{"formula": "antipolar Pbca polymorph of ZrO2 co-substituted with yttrium (12.5% of metal sites) and silicon (6.25% of metal sites) and compensated by oxygen vacancies (3.12% of oxygen sites)", "case": "zero stress, one Zr26Y4Si2O62 special quasirandom structure (SQS)", "xc": "HSE06 on r2SCAN+rVV10 geometries", "remark": "not checked against measurements", "energy relative to the polar Pca21 phase [meV per formula unit]": 10.8}
{"formula": "uptake of one C4H6O6 molecule by [As(OH)3](aq) to produce [As(C4H4O6)(OH)](aq) with loss of 2 H2O", "case": "ligand, in any protonation state: L-tartrate", "xc": "ωB97M-V/C-PCM//B3LYP-D4 with no outer waters", "remark": "not checked against measurements, and ωB97M-V/SMD's mean absolute error on binding constants is 8.1 log units", "log10 of the equilibrium constant at 25 °C": 0.3}
{"formula": "perovskite cell of 8 SrTiO3 units with 2 of its titanium atoms replaced by tin", "case": "single SQS, relaxed to zero stress", "xc": "GGA-PBEsol", "remark": "not checked against measurements", "energy relative to 0.75 perovskite SrTiO3 + 0.25 perovskite SrSnO3 [meV per formula unit]": 30.3}
{"formula": "θ-TaN", "xc": "r2SCAN (VASP)", "remark": "not checked against measurements", "ballistic conductance per area (across the (0001) plane) [×10¹⁵ S/m²]": 0.0200, "ballistic conductance per area (across the (10-10) plane) [×10¹⁵ S/m²]": 0.0294, "ballistic conductance per area (across the (11-20) plane) [×10¹⁵ S/m²]": 0.0302, "ballistic conductance per area (across the (10-11) plane) [×10¹⁵ S/m²]": 0.0260, "ballistic conductance per area (mean over all planes) [×10¹⁵ S/m²]": 0.0268}
{"formula": "the reaction N2H4* → NH2NH* + H* on Mo(110) precovered with 12.5 NH per nm²", "case": "1.12 nm² cell", "xc": "r2SCAN+rVV10//rev-vdW-DF2", "remark": "the same calculation in rev-vdW-DF2 missed its lab check on clean surfaces' barriers; the barrier may be too high, as the path starts above the reactants' lowest state; any barrier to entering the layer is left out", "energy of the transition state relative to the gas-phase reactant [eV]": 0.19}
{"formula": "Rh(111) at a terrace loading of 1.0 O/nm²", "case": "etch step *Rh + *O → RhO(g) (the Rh is an adatom, and takes O from the terrace), 0.99 nm² supercell", "xc": "transition-state theory on rev-vdW-DF2//r2SCAN+rVV10", "remark": "not checked against measurements; its electronic state is in doubt; r2SCAN+rVV10's magnetism here may be an artefact; the products lie above the transition state", "log10 of the rate constant of crossing the barrier in s⁻¹ (25 °C)": 7.1, "log10 of the rate constant of crossing the barrier in s⁻¹ (250 °C)": 9.6, "log10 of the rate constant of crossing the barrier in s⁻¹ (600 °C)": 10.9}
{"formula": "amorphous Al2O3 with 7.2 OH per nm²", "case": "tetrakis(dimethylamido)hafnium adsorbed on a full inhibitor layer of acetylacetone (enol) (bound by Hacac + OH* → C5H7O2* + H2O; 3.6 per nm²), less one molecule per cell,, 1.11 nm² cell", "xc": "transition-state theory on optB88-vdW//r2SCAN+rVV10", "remark": "not checked against measurements; one patch of a glass that a learned potential made; the slab has a lower form; with estimated vibrations", "Arrhenius activation energy of molecular desorption (250 °C) [eV]": 0.96, "log10 of the rate constant of molecular desorption in s⁻¹ (150 °C)": 7.6, "log10 of the rate constant of molecular desorption in s⁻¹ (250 °C)": 9.9, "log10 of the rate constant of molecular desorption in s⁻¹ (350 °C)": 11.3}
{"formula": "CHNH2* → CNH2* + H* on Ru(10-15)", "xc": "optB88-vdW//rev-vdW-DF2", "remark": "the same calculation in rev-vdW-DF2 missed its lab check", "activation barrier from the adsorbed reactant [eV]": 0.37}
{"formula": "aqueous-phase H3O⁺-promoted hydrolysis of the Si–O linkage in a Si(NHSiH3)(OSiH3)(OH)-OSiH3 cluster representing silicon oxynitride", "case": "3 added explicit waters, c(etchant) = 1 mol/L, along the associative path", "xc": "LC-ωPBE-D3(BJ)/SMD//B3LYP-D4", "remark": "this method missed its lab check", "Gibbs energy of the fourth transition state relative to the separated reactants (Si-O breaks, 25 °C) [kJ/mol]": 60.8, "Gibbs energy of the product complex relative to the separated reactants (25 °C) [kJ/mol]": 45.0}
{"formula": "aqueous cleavage of the Si-Si bond of Si(SiH3)(PH2)(OH)-SiH3 (a cluster model of silicon with phosphorus) by F⁻", "case": "3 added explicit waters, c(etchant) = 1 mol/L, along the associative path", "xc": "ωB97M-V/C-PCM//B3LYP-D4", "remark": "this method missed its lab check", "Gibbs energy barrier at 25 °C (largest rise from the reactants or any minimum reached first) [kJ/mol]": 58.7, "log10 of the Eyring rate per bond in s⁻¹ (25 °C, 1 mol/L of etchant)": 2.5}
{"formula": "α-As2Te3", "sg": "C2/m", "case": "Sb on As's site, on the 4i site with 3 Te neighbours at a mean 2.67 Å, with the pure elements as reservoirs", "xc": "rev-vdW-DF2 with HSE06 band edges", "remark": "not checked against measurements", "formation energy with Fermi level in mid gap [eV]": -0.23, "most stable charge with Fermi level in mid gap [e]": 0.00}
{"formula": "FeSi-type RuSi", "sg": "P213", "case": "interstitial Cr", "xc": "DD-RSH-CAM", "remark": "an unsure finite-size correction; a lower state may be missing; spin-orbit coupling matters here, and is left out; less sure for a partly filled d or f shell; a charge may not be stable; this method missed its lab check", "transition level above valence band (+3/+2) [eV]": 0.12, "transition level below conduction band (+3/+2) [eV]": 0.35}
{"formula": "NbI4", "sg": "Cmc21", "xc": "rev-vdW-DF2", "remark": "not checked against measurements", "harmonic enthalpy of formation at 298 K (from solid Nb and I2 gas at 1 bar) [eV/atom]": -0.779}
{"formula": "freestanding (210) film of orthorhombic TiO2 (brookite, space group Pbca) with a thickness of 6 cation layers", "case": "indices based on a 9.2 × 5.4 × 5.1 Å unit cell, bare surfaces", "xc": "r2SCAN+rVV10", "remark": "not checked against measurements", "mean cation Bader charge in cation layer 1 (counted from the surface, mean of both faces) [e]": 2.30, "mean cation Bader charge in cation layer 2 (counted from the surface, mean of both faces) [e]": 2.35, "mean cation Bader charge in cation layer 3 (counted from the surface, mean of both faces) [e]": 2.35}
{"formula": "layer of surface-bound OH on (010)-oriented NiSi with nickel–silicon termination (unit cell with b < a < c)", "case": "supercell area of 1.16 nm²", "xc": "r2SCAN+rVV10//rev-vdW-DF2", "remark": "not checked against measurements; the surface itself rearranges; lies above a mixture of thinner and denser layers in rev-vdW-DF2", "mean formation energy per adsorbate (9.5 per nm², against H2O(g) and H2(g)) [eV]": -1.24}
{"formula": "α-cristobalite SiO2(101) surface with 4.9 single silanol groups per nm²", "case": "N atom (in a molecule with no bond to the surface; bonded to 2 C and Hf; accepting an H bond from O; one of 3 alike) of intact adsorbed HfCp(NMe2)3, coverage = 0.61/nm2", "xc": "r2SCAN ΔSCF on r2SCAN+rVV10 geometries", "remark": "not checked against measurements", "core-level N 1s binding-energy shift (relative to N bonded to 2 C and Hf in gaseous HfCp(NMe2)3) [eV]": 0.91, "initial-state part of the N 1s shift (relative to N bonded to 2 C and Hf in gaseous HfCp(NMe2)3) [eV]": 1.44, "final-state (screening) part of the N 1s shift (relative to N bonded to 2 C and Hf in gaseous HfCp(NMe2)3) [eV]": -0.53}
{"formula": "gas-phase reaction GeH2 → GeH + H", "xc": "ωB97M(2)//PBE0-D3(BJ)", "bond dissociation enthalpy at 298 K [kJ/mol]": 288.3}
{"formula": "gallium zinc oxide (amorphous, 1 Ga per 5 Zn)", "case": "Zn atom (neighbours O at 1.94, 2.10 and 2.13 Å; H at 1.68 Å; nearest metal Zn at 2.71 Å; 1.68 Å from the defect) at interstitial H (charge -1; as H on metal; nearest metals Zn at 1.7 Å, Zn at 2.0 Å, Zn at 2.2 Å, Zn at 3.0 Å and Ga at 3.2 Å)", "xc": "HSE06 ΔSCF on r2SCAN geometries", "remark": "not checked against measurements; a learned potential made the glass; usually not the lowest form at this charge; without the cell's charged background, about 0.2 eV higher per unit of positive charge", "core-level Zn 2p binding-energy shift (relative to its element's mean in the defect-free film) [eV]": -0.04}
{"formula": "a-ZrO2", "case": "reaction Zr-O + H2O → Zr-OH + H-O of one molecule with one Zr-O bond, representative scissile bond of 2.02 Å, attacked Zr center 7-fold coordinated by O, departing O 3-fold by Zr, angled 107° and 145° from that bond", "xc": "rev-vdW-DF2 on r2SCAN+rVV10 geometries", "remark": "not checked against measurements; a learned potential made the glass; other bonds change too; the search is unsure in glasses with a metal", "energy of the molecule beside the bond before it reacts (relative to the free gas and the empty glass) [eV]": 0.70}
{"formula": "orthorhombic (Pca2_1) Hf0.5Zr0.5O2(001) ferroelectric capacitor with Ag(111) electrodes at zero bias", "case": "8-cation-layer film, cation-ordered, fcc Ag electrodes strained to the film's lattice, monodomain, sharp interfaces, polarization referenced to the cubic fluorite phase", "xc": "LDA on r2SCAN+rVV10 geometries", "remark": "the same calculation in r2SCAN+rVV10 missed its lab check; includes any change in the interface's bonding", "change in the electron barrier on polarization switching (pointing away from the electrode minus toward it) [eV]": -0.13}
{"formula": "an isolated pair of neutral Ne and Y atoms", "case": "lowest electronic state found, relative to the separate atoms", "xc": "scalar-relativistic PBE0", "remark": "not checked against measurements", "interaction energy (3 Å apart) [eV]": 0.094, "interaction energy (3.25 Å apart) [eV]": 0.049}
{"formula": "clean copper (111) surface", "case": "reaction tBuCOOH → C5H9O2* + H* (by C-H scission; tBuCOOH = pivalic acid), supercell area 0.88 nm², p_gas = 10 Pa", "xc": "transition-state theory on optB88-vdW//r2SCAN+rVV10", "remark": "r2SCAN+rVV10 missed its lab check on sticking probabilities; assumes that the H is carried off; with estimated vibrations", "log10 of the net rate per site in s⁻¹, ignoring competing reactions (150 °C)": -11.0, "log10 of the net rate per site in s⁻¹, ignoring competing reactions (250 °C)": -8.9, "log10 of the net rate per site in s⁻¹, ignoring competing reactions (350 °C)": -7.4, "log10 of the net rate per site in s⁻¹, ignoring competing reactions (450 °C)": -6.3}
{"formula": "CoSi2", "case": "open [11-2] step on the (111) surface, fluorite structure, unreconstructed, full Si-Co-Si trilayer termination, stoichiometric single-layer step on vicinal (375), terrace width 9.4 Å, second most stable edge in PBEsol at midpoint chemical potentials, lowest-coordinated edge atom 5-fold Si", "xc": "GGA-PBEsol", "remark": "such dipoles came out smaller than the few measured ones", "step dipole moment per period (positive if it lowers the work function) [D]": 0.367}
{"formula": "TiSi", "sg": "Pnma", "xc": "RPBE on rescaled r2SCAN geometries", "remark": "not checked against measurements", "bulk ballistic conductance per area at 300 K (along [001]) [×10¹⁵ S/m²]": 0.235}